First-principles data

An isolated sheet of manganese trichloride (space group P3_212) (1 layer) was studied in LDA (remark: not the ground state), where its net magnetic moment μ equals 1.00 μB/atom.